DFT results

Formula & Symmetry & Functional & K$_0$ [GPa] \\
\hline
IrNb$_5$ & Cmmm & GGA-PBEsol & 219 \\
AgLi$_2$Pd$_3$Sc$_6$ & Immm & SevenNet-0 (machine-learned potential) & 71 \\